We ran transition-state theory on optB88-vdW//r2SCAN+rVV10 on the reaction O-[C8H11O2Si]* + HfCp(NMe2)3 → O-Hf(C5H5)(NMe2)2* + [C8H11O2Si]NMe2 (HfCp(NMe2)3 = (cyclopentadienyl)tris(dimethylamido)hafnium) at a full inhibitor layer of trimethoxy(phenyl)silane (bound by SiPh(OMe)3 + H* → SiC8H11O2* + CH4O; 2.1 per nm²) on amorphous SiO2 with 4.1 OH per nm² (1.45 nm² cell, gas at 10 Pa) (remark: not checked against measurements; one patch of a glass that a learned potential made; the slab has a lower form; with estimated vibrations) and found that its lg(r$_{net}$ / s⁻¹) per site, competing pathways excluded, T = 150 °C is -26.3, its lg(r$_{net}$ / s⁻¹) per site, competing pathways excluded, T = 250 °C is -22.5 and its lg(r$_{net}$ / s⁻¹) per site, competing pathways excluded, T = 350 °C is -20.0.
We ran transition-state theory on HSE06-D3(BJ)//r2SCAN+rVV10 on the reaction N-H* + HfCp2Me2 → N-Hf(C5H5)2Me* + CH4 (HfCp2Me2 = bis(cyclopentadienyl)dimethylhafnium) at a full inhibitor layer of butanal (bound by butanal → C4H8O*; 0.9 per nm²) on amorphous Si$_3$N$_4$ surface with 4.3 NH$_2$ nm⁻² and 4.3 NH nm⁻² (at a gas pressure of 10 Pa, in a 1.16 nm² simulation cell) (remark: not checked against measurements; its edge-sharing tetrahedra may be unusually reactive; one patch of a glass that a learned potential made; the slab has a lower form; with estimated vibrations) and found that its lg(r$_{net}$ / s⁻¹) per site, competing pathways excluded, T = 150 °C is -2.3, its lg(r$_{net}$ / s⁻¹) per site, competing pathways excluded, T = 250 °C is -2.4 and its lg(r$_{net}$ / s⁻¹) per site, competing pathways excluded, T = 350 °C is -2.5.